crystal & symmetry & case & method & result \\
\hline
MnFe8 & I4/mmm, #139 & (1 1 0) surface, 11.8 Å thick film & SOGGA & net spin moment 2.05 μ_B/atom \\
RbLiSnBrCl5 & P1, #1 & - & DFT-PBEsol & enthalpy of mixing ΔH_mix from the P312 end members RbLiSnCl6 and RbLiSnBr6 -0.441 meV per atom \\